zinc-blende GaP (space group F4̄3m), interstitial Sb diffusion, path: the lowest for long-range travel, charge +1; HSE (remark: a rival form or path lies close; not checked against measurements); pressure derivative of the migration barrier, dE_m/dP: -3.8 Å³; strain derivative of the migration barrier for biaxial strain in the (001) plane (tensile positive), minimum over orientations: 14 meV/%; highest slope of migration energy vs. tensile biaxial strain in the (001) plane among hop orientations: 29 meV/%; lowest (signed) strain coefficient of the migration energy among orientations, under uniaxial tension along [110]: -73 meV/%; max. dE_m/dε over orientations (uniaxial stress ∥ [110], tensile ε > 0): 86 meV/%
θ-TaN, V_Ta-mediated Pd_Ta diffusion, path: the lowest for long-range travel within one plane; r²SCAN (remark: a rival form or path lies close; not checked against measurements); pressure derivative of the migration barrier, dE_m/dP: 3.1 Å³; biaxial strain sensitivity of the activation energy for migration, (001) plane, tension positive: -151 meV/%; lowest (signed) strain coefficient of the migration energy among orientations, under uniaxial tension along [100]: -92 meV/%; max. dE_m/dε over orientations (uniaxial stress ∥ [100], tensile ε > 0): 24 meV/%
rhombohedral LaAlO₃ (space group R3̄c), interstitial Ga diffusion, path: the lowest for long-range travel, charge +1; GGA-PBEsol (remark: rough, as the host's stress is far from linear; a rival form or path lies close; not checked against measurements); pressure derivative of the migration barrier, dE_m/dP: 4.8 Å³; biaxial strain sensitivity of the activation energy for migration, (001) plane, tension positive: -127 meV/%; lowest (signed) strain coefficient of the migration energy among orientations, under uniaxial tension along [100]: -59 meV/%; max. dE_m/dε over orientations (uniaxial stress ∥ [100], tensile ε > 0): 56 meV/%
hexagonal La2O3 (space group P-3m1), Be migration by the vacancy mechanism, path: the lowest for long-range travel within one plane, on La's site, paired with a vacancy of La, charge -4; HSE (remark: the pair may not be bound; a rival form or path lies close; not checked against measurements); pressure derivative of the migration barrier, dE_m/dP: 13.0 Å³; biaxial strain sensitivity of the activation energy for migration, (001) plane, tension positive: -168 meV/%; lowest (signed) strain coefficient of the migration energy among orientations, under uniaxial tension along [100]: -153 meV/%; max. dE_m/dε over orientations (uniaxial stress ∥ [100], tensile ε > 0): 141 meV/%
α-Al2O3 (space group R-3c), S migration by the vacancy mechanism, path: the lowest for long-range travel within one plane, on O's site, paired with a vacancy of O, charge 0; DD-r2SCAN (remark: a rival form or path lies close; not checked against measurements); pressure derivative of the migration barrier, dE_m/dP: 4.6 Å³; biaxial strain sensitivity of the activation energy for migration, (001) plane, tension positive: -147 meV/%; lowest (signed) strain coefficient of the migration energy among orientations, under uniaxial tension along [100]: -84 meV/%; max. dE_m/dε over orientations (uniaxial stress ∥ [100], tensile ε > 0): -33 meV/%